Computed values

formula; case; method; remark; binding energy Eb of the nitrogen 1s level with respect to the vacuum level of the surface without adsorbates (calibrated to one measured line) [eV]; N 1s chemical shift referenced to the substrate's own N 1s line [eV]; initial-state term of ΔEB(N 1s) relative to the substrate line [eV]; core-hole screening contribution to the N 1s BE shift relative to the substrate signal [eV]
Si3N4(0001) (β phase, NH2: 6.0 nm⁻², NH: 6.0 nm⁻²); "surface N atom (bonded to H and Si, and to Si of the adsorbate; donating an H bond to N; level with the adsorbate-free surface's top heavy atom) beside the adsorbed product of the step N-SiH2I* + NH3 → N-SiH2(NH2)* + HI (earlier: SiH2I2 binds at N-H and loses I as HI), coverage 0.67 per nm²"; r2SCAN ΔSCF on r2SCAN+rVV10 geometries; "its lab check passed, but had no case like this; the product may have lower forms"; 401.48; 1.06; 0.56; 0.50